Simulation summary

Compound	System	Method	Remark	Bonded O–H distance [Å]	Bonded O–Si distance [Å]	Oxygen–hafnium bond distance to the adsorbate [Å]
α-cristobalite SiO2(101) slab with single (Q3) silanols at a coverage of 4.9 nm⁻²	surface O atom (bonded to H and Si, and to Hf of the adsorbate; level with the adsorbate-free surface's top heavy atom) beside intact adsorbed Hf(OiPr)4, surface concentration Γ = 0.61 nm⁻²	r2SCAN+rVV10	at best metastable, as a reacted form is lower	0.97	1.65	2.38